Computed values

With PBEsol on HSE06 geometries, we obtain for Ag_Zr in m-zirconia (charge -2, spin 1/2, about C1 symmetry, nucleus: Zr with 7 O at 1.97 to 2.28 Å, 3.84 Å from the atom with the most spin) (remark: hardly checked against measurements for such a metal; the isotropic part lacks core polarization) a b(⁹¹Zr) (axial hf coupling, A∥ = a + 2b) of -1.41 MHz.